DFT results

HfZrO4 (hafnium zirconate) [No. 115] by GGA-PBE => a 3.608 angstrom, unit cell dimension c 5.247 angstrom, ρ 8.113 g/cm^3, mean nearest-neighbour distance 2.077 angstrom, shortest O–neighbor distance in the first coordination shell 2.076 angstrom, maximum first-shell bond length around oxygen 2.077 angstrom
YIn2AlN4 [No. 139] by r²SCAN => electron effective mass 0.11 m₀
MnFe2Pt4Ni5 [No. 47] by LAK => magnetic moment per atom 1.36 μB per atom
In5PSb4 [No. 160] by PET-OMat-S (machine-learned potential) => formation energy per atom -0.10 eV atom⁻¹
WMoTe4, sheet by GGA-PBEsol => a 3.486 angstrom, unit-cell parameter b 6.040 angstrom, mean nearest-neighbour distance 2.702 angstrom, z_max − z_min of the atomic positions 3.612 angstrom, shortest W–neighbor distance in the first coordination shell 2.705 angstrom, maximum first-shell bond length around tungsten 2.708 angstrom
In6P5As [No. 8], +2% uniaxial strain along [001], other dimensions held by GGA-PBEsol (remark: doubtful: the gap is so narrow that the bands may be inverted) => electron effective mass 0.03 m₀
Li2MnSiO4 (dilithium manganese silicate) [No. 42] by GGA-PBEsol => maximum local spin moment 4.336 μ_B
Li8GeO6 [No. 185], -1% uniaxial strain along [1-100] by GGA-PBEsol => harmonic mean of the directional hole effective masses 2.176 m₀, strain energy 0.370 meV per atom, σ (uniaxial, tension positive) -1.255 GPa
WMoO5 [No. 38] by r²SCAN (remark: doubtful: it includes the strain energy of another functional's geometry) => formation energy per atom -2.17 eV atom⁻¹
MoP (molybdenum monophosphide) [No. 194], -1.5% biaxial strain in the (10-10) plane by r²SCAN => density of states N(E) averaged over approximately E_F ± 0.2 eV 0.397 states/eV per atom
SnSi4C5 [No. 82] by GGA-PBEsol => K_0 202 GPa
HfPdNi2Ge2 [No. 99] by SevenNet-l3i5 (machine-learned potential) => elastic modulus C11 194.6 GPa, elastic modulus C12 132.3 GPa, elastic modulus C13 153.1 GPa, elastic modulus C33 244.9 GPa, elastic modulus C44 -12.03 GPa
Al2NP [No. 156], at 10 GPa by PBE+D3 (remark: without LO-TO splitting) => highest-frequency Γ mode without LO–TO splitting 695 cm⁻¹
Sc2In2AlN5 [No. 12], +1.5% uniaxial strain along [010] by r²SCAN => harmonic mean of the directional hole effective masses 0.715 m₀, strain energy 2.483 meV per atom, σ (uniaxial, tension positive) 4.850 GPa
Zn6S5Se [No. 115], +4.5% uniaxial strain along [110], other dimensions held by GGA-PBEsol => strain energy 12.52 meV per atom, σ (uniaxial, tension positive) 4.442 GPa
Mn5Fe5B4Si2 [No. 8] by GGA-PBEsol => shortest Fe–neighbor distance in the first coordination shell 2.110 angstrom, maximum first-shell bond length around iron 2.530 angstrom
YScAlN3 [No. 38], at 12 GPa by GGA-PBE => computed lowest direct bandgap 0.401 eV
NiSi (nickel monosilicide) [No. 194] by PW91 (remark: doubtful: it includes the strain energy of another functional's geometry) => relative total energy (Pmmn phase taken as zero) 25.78 meV per atom
Hf3ZrO8 [No. 38], +0.75% biaxial strain in the (001) plane by GGA-PBE (remark: doubtful) => harmonic mean of the directional hole effective masses 1.562 m₀
Mg2PI [R3m], on the lattice of Mg2AsI by PBE+D3(BJ) (remark: without LO-TO splitting) => highest-frequency Γ mode without LO–TO splitting 405 cm⁻¹
MoSe2 (molybdenum(IV) selenide), sheet, -1% biaxial strain in its plane by HSE06@PBE => CBM depth below vacuum 3.35 eV
Co3Pt2Cu3Al8 [No. 25], +2.4% biaxial strain in the (001) plane by r²SCAN => density of states N(E) averaged over approximately E_F ± 0.4 eV 0.289 states/eV per atom, spin polarization ratio near the Fermi energy -2.31 %, maximum local spin moment 0.920 μ_B
Sr2OS [R-3m] by r²SCAN => electron effective mass 0.47 m₀
FeBr2 (iron dibromide), sheet, +3% biaxial strain in its plane by HSE (remark: doubtful: the run may have ended in a false, metastable or unconverged electronic or spin state) => computed E_gap 0.00 eV
GaAl3N4 [No. 8], -0.5% biaxial strain in the (001) plane by GGA-PBEsol => electron effective mass 0.27 m₀
Na3AsS3 (trisodium trithioarsenite) [No. 161] by DFT-LDA => electron effective mass 0.95 m₀
GeSi2O6 [No. 5], +3% uniaxial strain along [100] by GGA-PBE => strain energy 2.424 meV per atom, σ (uniaxial, tension positive) 1.907 GPa
BaCaFeNbO6 [No. 216] by revPBE => magnetic moment per atom 0.50 μB per atom
Cs4MgAs2Cl12 [No. 166] by PBE+D3(BJ) => computed lowest direct bandgap 3.179 eV
Cd4Hg2SSe5 [No. 156] by PET-OMAD-S (machine-learned potential) => formation energy per atom -0.45 eV atom⁻¹
In2TeO3 [No. 28] by rev-vdW-DF2 => ρ 5.251 g/cm^3, mean nearest-neighbour distance 2.102 angstrom, a 10.94 angstrom, unit-cell parameter b 6.557 angstrom, unit cell dimension c 3.573 angstrom, average In-site bond length (6 nearest neighbors) 2.885 angstrom
Fe2GeSi [No. 187], +1% biaxial strain in the (0001) plane by GGA-PBE => density of states N(E) averaged over approximately E_F ± 0.4 eV 0.810 states/eV per atom, spin polarization ratio near the Fermi energy -58.81 %, maximum local spin moment 1.193 μ_B